DFT results

formula  space group  case  theory  remark  electron work function [eV]  experimental value
ZrTiSe4  P2/m  sheet, 1 layer  PBE+D3(BJ)  doubtful  5.25  -
rock-salt NTi  -  (001) face, 4.2 Å thin film  RPBE  -  2.20  NTi (Fm-3m): work function = 4.7 eV
PbSnSe3  R3m  sheet, 3 layers  rev-vdW-DF2  doubtful  5.92  -
orthorhombic TiW3  Cmmm  (010) face, 9.0 Å thin film  PBEsol  -  4.84  -